Computed values

formula & space group & case & theory & remark & E$_{form}$ [eV] \\
\hline
Co-Ag-Al compound CoAg$_4$Al$_3$ & R3m, #160 & neutral vacancy on the cobalt sublattice, 32-atom cell, from the pure elements & DFT (PBEsol) & - & 1.36 \\
NbWMo2Si8 & I4/mmm & neutral Si vacancy (next to 4 Mo, 5 Si and 1 W), 24-atom cell, from the pure elements & WC & doubtful: it includes the strain energy of another functional's geometry & 3.27 \\
CdHg2S3 & I-4m2 & neutral S vacancy (next to 4 Hg), 30-atom cell, from the pure elements & HSE06 hybrid DFT & doubtful: it includes the strain energy of another functional's geometry & 1.58 \\
tantalum nickel silicide (TaNiSi) & P-62m, #189 & neutral vacancy on the tantalum sublattice, 27-atom cell, from the pure elements & TM & doubtful: it includes the strain energy of another functional's geometry & 2.04 \\
ordered PbCd$_3$Se$_{2.5}$Te$_{1.5}$ & P1, #1 & neutral vacancy on the tellurium sublattice (site 3 of 3), 32-atom cell, from the pure elements & r2SCAN meta-GGA & - & 2.35 \\
Y-Zn-Al compound Y$_3$Zn$_4$Al$_7$ & P-1, #2 & neutral vacancy on the zinc sublattice (9-fold site), 28-atom cell, from the pure elements & r2SCAN meta-GGA & - & 1.25 \\
cesium strontium cadmium chloride (Cs$_2$SrCdCl$_6$) & Fm-3m, #225 & neutral vacancy on the chlorine sublattice, 30-atom cell, from the pure elements & DFT (PBEsol) & - & 3.68 \\
Mg-Sc-In compound MgSc$_2$In & Pmmm, #47 & neutral vacancy on the indium sublattice, 32-atom cell, from the pure elements & DFT (PBEsol) & - & 2.60 \\
hafnium tantalum tin selenide (HfTa$_2$SnSe$_8$) & P2/m, #10 & neutral tantalum self-interstitial, 36-atom cell, from the pure elements & r2SCAN-L & doubtful: it includes the strain energy of another functional's geometry & 0.25 \\
Y$_2$Ge$_2$Bi & P4/mbm, #127 & neutral yttrium antisite on the bismuth site, 30-atom cell, from the pure elements & PET-OMat-S (machine-learned potential) & - & -0.85 \\
alpha-lithium magnesium nitride & F-43m, #216 & neutral vacancy on the lithium sublattice, 48-atom cell, from the pure elements & PET-OMat-S (machine-learned potential) & - & 1.37 \\
Zr-Ti-Sn compound ZrTiSn & P31m, #157 & neutral titanium antisite on the zirconium site, 27-atom cell, from the pure elements & DFT (PBEsol) & - & 0.68 \\